{"formula": "Si0.5Ge0.5(100)-p(2×2) (clean, asymmetric-dimer model)", "case": "surface Ge atom (bonded to Si and 2 Ge, and to Mo of the adsorbate; 0.5 Å below the adsorbate-free surface's top heavy atom) beside reacted Mo(CO)6 (split into C5MoO5 (on Ge and Si) and CO (on Si)), coverage 0.82 × 10¹⁴ cm⁻²", "xc": "HSE06 ΔSCF on r2SCAN+rVV10 geometries", "remark": "its lab check passed, but had no case like this; one random arrangement of the alloy; a 3p hole stands in for the 3d one; other products may be lower", "EB(Ge 3d5/2) (adsorbate-free surface E_vac = 0, calibrated to one experimental line) [eV]": 34.01, "Ge 3d5/2 relative binding energy (substrate line set to zero) [eV]": 0.07}
{"formula": "clean Ge(100)-p(2×2) surface with asymmetric dimers", "case": "surface Ge atom (bonded to 4 Ge, and to W of the adsorbate; 1.9 Å below the adsorbate-free surface's top heavy atom) beside the adsorbed product of the step WF5* → WF4* + F* (earlier: WF6 dissociates at its bond to F), coverage 0.78 × 10¹⁴ cm⁻²", "xc": "PBEsol ΔSCF on r2SCAN+rVV10 geometries", "remark": "its lab check passed, but had no case like this; a 3p hole stands in for the 3d one; the product may have lower forms; less sure, as electrons probably drifted into a level that the hole pulls down", "EB(Ge 3d5/2) (adsorbate-free surface E_vac = 0, calibrated to one experimental line) [eV]": 33.65, "Ge 3d5/2 relative binding energy (substrate line set to zero) [eV]": -0.17}
{"formula": "bare Ta(110) surface", "case": "Ge atom (in GeH; bonded to H, and to 4 Ta of the surface) of reacted GeH4 (split into GeH (on Ta) and 3 × H (on Ta)), coverage 0.81 × 10¹⁴ cm⁻²", "xc": "RPBE ΔSCF on r2SCAN+rVV10 geometries", "remark": "its lab check passed, but had no case like this; a 3p hole stands in for the 3d one; other products may be lower", "Ge 3d5/2 core-level binding energy (CLBE, Fermi-level reference, aligned to one measured peak) [eV]": 28.25}